First-principles data

Experiment gives CdS (F-43m) a band gap of 2.4 eV (zincblende, 300 K, direct). HSE06 gives zinc-blende CdS (F-43m) a calculated energy band gap of 1.86 eV.
LDA gives iron pyrite (FeS₂) a calculated energy band gap of 0.21 eV.